DFT results

Task: estimate the DFT-HSE06 result for germanium ditelluride (space group I41/acd).
Answer: calculated least direct gap 1.26 eV

Q: What does DFT-r2SCAN give for LiTlS (space group P4/nmm)?
A: The density is 6.07 g/cm³, the energy above competing phases is 37 meV/atom and the cohesive energy is 3.14 eV/atom.

Q: What does DFT-r2SCAN give for the (111) facet of Ba2HgTe3 (space group Pnma)?
A: The surface energy is 0.37 J/m2.

Q: What does r2SCAN+rVV10 give for PbSe3 (space group P21/m)?
A: The shear modulus is 11 GPa and the Young's modulus is 29 GPa.